Calculated properties

formula & space group & case & theory & remark & result \\
\hline
amorphous oxide with a metal composition of In:Ga:Zn = 3:2:1 & - & O atom (neighbours Ga at 1.85 Å (which has 4 O), Zn at 1.95 Å (4 O), In at 2.14 Å (6 O); 2.57 Å from the defect) at interstitial H (charge -1; as H on metal; nearest metals In at 1.8 Å, Ga at 2.0 Å, Zn at 2.0 Å, Ga at 2.8 Å and Ga at 3.1 Å) & LAK on r²SCAN geometries & such values missed their lab check; a learned potential made the glass; usually not the lowest form at this charge & ¹⁷O quadrupole coupling C_Q (eQV_zz/h) 4.59 MHz; asymmetry ηQ of the quadrupole coupling tensor 0.23 \\
Ru(trimethylenemethane)(CO)3* → Ru(CO)3* + trimethylenemethane* on Ru(10-15) precovered with 11.8 H per nm² & - & 1.69 nm² cell, tmm: trimethylenemethane & harmonic transition-state theory on r²SCAN+rVV10//rev-vdW-DF2 & the same calculation in rev-vdW-DF2 missed its lab check on clean surfaces' barriers; a ligand is bound by another atom than usual; may be too fast, as any rise to the separated fragments isn't counted & decadic logarithm of the forward rate coefficient in s⁻¹ at 200 °C 4.8; decadic logarithm of the forward rate coefficient in s⁻¹ at 300 °C 6.4; decadic logarithm of the forward rate coefficient in s⁻¹ at 400 °C 7.5 \\
TiN(111) with a full layer of F in place of the next N layer, with adsorbed OH & - & coverage 1.08 per nm², reacted: split into O (on Ti) and HF (with F from the surface, unbound), 1 O-H bond opened & RPBE & not checked against measurements; an idealized termination; other products may be lower & reactive adsorption energy relative to the gas-phase molecule (negative = exothermic) -3.50 eV \\
a-InGaO (In:Ga = 2:1) & - & O atom (bonded to 4 In; 3.18 Å from the defect) at interstitial H (charge -1; as a hydroxyl; nearest metals In at 2.5 Å, In at 2.6 Å, In at 2.7 Å, Ga at 2.8 Å and Ga at 3.1 Å) & HSE06 on r²SCAN geometries & such values missed their lab check; a learned potential made the glass; metals trap two of the electrons, and in HSE06 such forms are almost never as stable as charge +1; includes a lasting rearrangement of the glass & ¹⁷O quadrupole coupling C_Q (eQV_zz/h) 2.37 MHz \\
bare Ir(111) & - & band of the C-H stretch of CH3 bonded to N (the higher in wavenumber of 2 such; 2 modes per cell) at the reacting site before the step SiMe3* → SiMe2* + Me* (earlier: SiMe3(NMe2) dissociates at its bond to NMe2), 1.0 nm² cell & rev-vdW-DF2 & such values missed their lab check in r2SCAN+rVV10 & mean harmonic wavenumber weighted by IR intensity 2930 1/cm \\
amorphous oxide with a metal composition of In:Ga:Zn = 2:1:3 & - & O atom (bonded to 1 In, 1 Ga and 1 Zn; to 1 In, 1 Ga and 2 Zn without the defect; 3.43 Å from the defect) at interstitial H (charge +1; as a hydroxyl; nearest metals Zn at 2.4 Å, Zn at 2.5 Å, Zn at 2.6 Å, Ga at 2.9 Å and Zn at 3.2 Å) & r²SCAN & not checked against measurements; a learned potential made the glass; includes a lasting rearrangement of the glass; without the cell's charged background, about 0.2 eV higher per unit of positive charge; with the core hole its sign may differ & initial-state O 1s binding energy relative to the average for oxygen in the defect-free film -0.34 eV; initial-state contribution to the O 1s binding energy shift, referenced to the same atom with no defect present -0.48 eV \\
amorphous oxide with a metal composition of In:Ga:Zn = 4:1:1 & - & Zn atom (bonded to 4 O; 3.70 Å from the defect) at an O vacancy holding one H (charge -1; as H on metal; the missing O was bonded to 2 In, 1 Ga and 1 Zn; nearest metals In at 1.7 Å, Ga at 1.8 Å, Zn at 2.3 Å, In at 2.5 Å and Zn at 3.8 Å) & r²SCAN & not checked against measurements; a learned potential made the glass; metals trap two of the electrons, and in HSE06 such forms are almost never as stable as charge +1; without the cell's charged background, about 0.2 eV higher per unit of positive charge; with the core hole its sign may differ & initial-state Zn 1s binding energy relative to the average for zinc in the defect-free film 0.25 eV; initial-state contribution to the Zn 1s binding energy shift, referenced to the same atom with no defect present -0.04 eV \\
NH2/NH-terminated β-Si3N4(0001) (6.0 NH2 nm⁻², 6.0 NH nm⁻²) & - & band of the scissor of CH2 bonded to two C (2 modes per cell) at the reacting site after the step Ru(chd)(CO)3 → Ru(chd)(CO)2* + CO (chd = 1,3-cyclohexadiene), computational cell 1.5 nm² in area & PBEsol & not checked against measurements; the product may have lower forms & per-cell infrared absorption intensity for light polarized normal to the surface 0.0 km/mol \\
amorphous oxide with a metal composition of In:Ga:Zn = 10:1:1 & - & O atom (bonded to 3 In and 1 Zn; 3.45 Å from the defect) at an O vacancy (charge +2; the missing O was bonded to 2 In and 1 Zn; nearest metals Zn at 1.7 Å, In at 2.5 Å, In at 2.6 Å, In at 3.4 Å and In at 3.5 Å) & HSE06 on r²SCAN geometries & such values missed their lab check; a learned potential made the glass & ¹⁷O quadrupole coupling C_Q (eQV_zz/h) 1.94 MHz \\
Si2N2O & Cmc21 & Ni migration by the interstitial mechanism, path: the lowest for long-range travel along one line, charge 0 & HSE06 & not checked against measurements & migration energy 0.61 eV \\
gas-phase dissociative ionization e⁻ + Ru(CO)4(py) → Ru(CO)4⁺ + pyridine + 2 e⁻ & - & py: pyridine & PBE0-D3(BJ)//ωB97X-D3(BJ) & not checked against measurements & thermochemical threshold at 0 K 8.53 eV \\
4H-silicon carbide & - & Zn_Si defect, 4H polytype, hexagonal Si site, charge state -1, 1 unpaired electron, free-carrier scattering neglected, defect concentration 1×10²⁰ cm⁻³, T = 300 K, RTA & PBEsol (partly with r²SCAN force constants) + T-matrix and Boltzmann transport & the same calculation in r2SCAN missed its lab check on dopants that give free carriers; the defect's scattering is probably a little low; leaves out scattering by the defect's spin or reorientation; rough, as its electronic state depends on the k-points; sensitive to a small gap between the defect's levels & frequency below which phonons carry 50% of the heat 2.6 THz; MFP at the 50% point of the phonon thermal conductivity accumulation function 1500 nm \\
amorphous oxide with a metal composition of In:Ga:Zn = 3:1:1 & - & O atom (bonded to 3 In and 1 Zn; 2.56 Å from the defect) at an O vacancy with one H 2.2 Å away (charge -1; as H on metal; the missing O was bonded to 4 In; the metals nearest to the vacant site are In at 1.8 Å, In at 2.0 Å, In at 2.4 Å, In at 2.6 Å and In at 3.7 Å) & r²SCAN & such values missed their lab check; a learned potential made the glass; it may ionize in a larger cell; metals trap two of the electrons, and in HSE06 such forms are almost never as stable as charge +1 & ¹⁷O quadrupole coupling C_Q (eQV_zz/h) 2.45 MHz; asymmetry ηQ of the quadrupole coupling tensor 0.56 \\
fourth transition state in the aqueous cleavage of the Ge-O bond of GeF3-OSi(OH)3 (a cluster model of a silicate of Ge) by HF with H3O⁺ & - & 3 further explicit waters, etchant at 1 mol/L, its parts already together, associative path; at this point: H transfer & B3LYP-D4/C-PCM & - & Ge–O distance to the leaving group 2.014 Å; imaginary frequency magnitude 348 1/cm \\
OH-terminated amorphous HfO2 (6.7 OH nm⁻²) & - & surface O atom (bonded to H and Hf, and to Al of the adsorbate; accepting an H bond from O; 2.0 Å below the adsorbate-free surface's top heavy atom) beside the adsorbed product of the step O-H* + AlMe2(OiPr) → O-AlMe(OiPr)* + CH4, adsorption density 0.84 nm⁻² & r²SCAN on r²SCAN+rVV10 geometries & one small patch, and a learned potential made the glass; the product may have lower forms & net Bader charge of the oxygen atom in the ground state -1.43 e; atoms-in-molecules (AIM) charge on O with the core vacancy present and its charge counted -0.86 e \\
O vacancy with added H near the amorphous HfO2/amorphous In2O3 interface & - & z = 0.0 Å into amorphous HfO2, with z = 0 at interface 1 & r²SCAN & one site in one model; the defect moves or rebonds away from this site; a lower structure may be missing; the passivant doesn't stay bonded at the defect; its depth differs with its charge; not checked against measurements & DFT reaction energy of passivation against H2 molecules, EF at mid-gap in amorphous In2O3 (negative values exothermic) -1.70 eV \\
amorphous solid W54B36N10 & - & quenched from the melt & r²SCAN on PBEsol geometries & some light atoms bonded to each other; a learned potential made the glass & approximate tungsten share of the summed partial densities of states at the Fermi energy 91 %; approximate boron share of the summed partial densities of states at the Fermi energy 7 %; approximate nitrogen share of the summed partial densities of states at the Fermi energy 2 % \\
HfZrO4 & Pc & Sr on Hf's site next to a vacancy of O, polar orthorhombic phase, Hf and Zr in alternate (001) planes, charge +1, spin 1/2, on the O site with 2 Hf and 1 Zr at a mean 2.11 Å, about C1 symmetry, nucleus: O with 2 Zr at 2.07 to 2.09 Å, 1 O at 2.20 Å, 1 Sr at 2.65 Å and 1 Hf at 2.83 Å, with the most spin & HSE06 & this charge is never the stable one & oxygen-17 hyperfine interaction tensor eigenvalue closest to zero 24.5 MHz; ¹⁷O A-tensor eigenvalue of intermediate magnitude 25.7 MHz; ¹⁷O principal hyperfine coupling constant (largest in magnitude) -207 MHz; core spin-polarisation contribution to A_iso(¹⁷O) 66.7 MHz \\
a 3-atom Mg cluster on hydroxylated α-Al2O3(0001), with 15.3 bridging OH per nm² & - & unreacted with the surface & r²SCAN+rVV10 & this method missed its lab check; may include a change of the surface itself; the flat form isn't level & E(heaped or upright) − E(flat-lying) -0.64 eV \\
wurtzite aluminum nitride & P6_3mc & V_N–Li_Al, charge +2, spin 1/2, about Cs symmetry, nucleus: Al with 4 N at 1.86 to 1.90 Å, 1.9 Å from the atom with the most spin, mean of 2 alike & PBEsol on HSE06 geometries & the isotropic part lacks core polarization & ²⁷Al Fermi contact coupling A_iso -17.3 MHz; ²⁷Al anisotropic hyperfine constant b (A∥ = a + 2b) 0.59 MHz \\
reaction Hf(MeCp)(CH3)* → Hf(MeCp)* + CH3* on Hf/N-terminated HfN(100) & - & - & rev-vdW-DF2 & this method puts whole depositions too far uphill & ΔE_rxn (species adsorbed separately) 0.82 eV \\
a-InGaZnO4 model prepared by cooling at 270 K/ps & - & O atom (bonded to 1 In and 3 Zn; 3.99 Å from the defect) at an O vacancy with one H 3.5 Å away (charge -1; as H on metal; the missing O was bonded to 1 In and 3 Zn; the metals nearest to the vacant site are In at 1.6 Å, In at 1.8 Å, Zn at 2.0 Å, Zn at 3.6 Å and In at 3.9 Å) & HSE06 on r²SCAN geometries & such values missed their lab check; a learned potential made the glass; metals trap two of the electrons, and in HSE06 such forms are almost never as stable as charge +1; includes a lasting rearrangement of the glass & ¹⁷O quadrupole coupling C_Q (eQV_zz/h) 2.20 MHz \\
hexagonal lanthanum(III) oxide & - & V_O–Hf_La, charge 0, spin 1/2, on the O site with 4 La at a mean 2.39 Å, about Cs symmetry, nucleus: La with 7 O at 2.37 to 2.78 Å, 3.86 Å from the atom with the most spin & HSE06 & this charge is never the stable one & spin-up minus spin-down electron count in the atom's Voronoi cell 0.040 electrons; Np↑ − Np↓ in the atom's PAW sphere 0.001 electrons; Nd↑ − Nd↓ in the atom's PAW sphere 0.017 electrons; atomic f spin population ρf (PAW sphere) 0.006 electrons \\
Cu at the coincidence-site interface joining Rh(111) to TiN(001) & - & area per solute 1.00 nm², supercell with 16:11 surface cells, rotation angle 4.3°, in-plane strains in TiN of 2.4% and -0.8% & RPBE & not checked against measurements; an idealized interface, with no sites tried inside the TiN & solute binding energy at the most stable site relative to a substitutional site in bulk Rh, negative if bound -0.22 eV \\
reaction 13/3 Al(CH3)3(g) + ZrF4(g) → ZrAl3(s) + 4/3 AlF3(g) + 13/2 C2H6(g) & - & - & rev-vdW-DF2 & this method missed its lab check, putting depositions too far uphill & E_elec(products) − E_elec(reactants) -4.63 eV; reaction free energy at 200 °C with each gas at 1 bar -4.05 eV; reaction free energy at 300 °C with each gas at 1 bar -4.03 eV; reaction free energy at 400 °C with each gas at 1 bar -3.99 eV \\
H-terminated diamond(100)-(2×1), one H per dimer atom & - & etch step (*C)2(*CH)CH + HF(g) → (*C)2(*CH)CF + H2(g) (HF replacing H), simulation box with 1.01 nm² in-plane area & HSE06-D3(BJ)//r²SCAN+rVV10 with a ωB97M-V cluster correction & r2SCAN+rVV10 missed its lab check on barriers & energy barrier from the adsorbed reactants to the transition state 4.25 eV; ETS (relative to separated reactants) 4.11 eV; reverse barrier height measured from the adsorbed product state 3.42 eV; overall energy barrier (largest increase from any state to a subsequent one, including desorption) 4.25 eV \\
polar o-phase (Pca21) ZrO2 (001) film with 6 layers of metal ions and vacuum on both sides & - & polar axis c, with 2 × (O added as a peroxide) on each face per 27 Å² cell, faces named by its polarization as cut & PBEsol on r²SCAN+rVV10 geometries & not checked against measurements; the film left that phase as it relaxed, and what it became depends on the search; rough, as the bare film leaves this phase & energy of the peroxide-bearing film minus that of the bare film and the O2 consumed, per added O 0.152 eV \\
Si(001)-2×1 with all other surface sites capped by H & - & band of the antisymmetric Ge-H stretch of GeH2 bonded to Ge and Si (one mode per cell) at the reacting site after the step Ge2H6(g) → Ge2H5* + H* (at the two atoms of one dimer (bare Si and bare Si)), computational cell 2.4 nm² in area & r²SCAN+rVV10 & the product may have lower forms & mean length of the bonds involved in the stretch 1.534 Å; Cartesian spring constant between the bonded atoms along the internuclear axis 15.4 eV/Å² \\
N_O with added H near the a-SiO2/a-InGaZnO4 interface & - & z = 6.5 Å into amorphous InGaZnO4, with z = 0 at interface 1 & HSE06 & one site in one model; not checked against measurements & energy to release H to an interstitial site 6.0 Å into amorphous InGaZnO4, Fermi level at the CBM of amorphous InGaZnO4 0.68 eV \\
gas-phase electron-impact dissociative ionization Cr(C6H6) + e⁻ → Cr⁺ + C6H6 + 2e⁻ & - & - & B2GP-PLYP-D3(BJ)//ωB97X-D3(BJ) & not checked against measurements & thermochemical threshold at 0 K 7.02 eV \\
the reaction Ta((CH3)3CN)(N(CH3)2)3* → Ta(CH3C(CH2)(CH3)N)(N(CH3)2)3* + H* on N-terminated ε-TaN(10-11) & - & - & rev-vdW-DF2 & this method missed its lab check & ETS − EIS, with the adsorbed reactant as initial state 0.43 eV; saddle-point energy with respect to the gaseous reactant -3.61 eV \\
bare Al(111) & - & ordered monolayer of the sulfonic acid C10H5F17O3S (R-SO3H → RSO3* + ½ H2, R = 1H,1H,2H,2H-perfluorodecyl), 2.9 molecules per nm², 1 per cell & BEEF-vdW on rev-vdW-DF2 geometries & not checked against measurements; a thicker slab binds a little more weakly & per-molecule reaction energy ΔEr (from the uncoated surface and gaseous reactant, ΔEr < 0 favorable) -2.68 eV \\